First-principles data

Task: estimate the r2SCAN result for SrBaSbCl (R3m).
Answer: average electron effective mass 0.44 m_e

Q: What does r2SCAN give for LiTlGeF6 (P312)?
A: The average electron effective mass is 0.88 m_e.

Task: estimate the r2SCAN+rVV10 result for CdAs₂PbO₆ (R3).
Answer: average electron effective mass 0.73 m_e

Task: estimate the r2SCAN+D4 result for BiSbIn₂O₆ (Pmn2₁).
Answer: average electron effective mass 0.67 m_e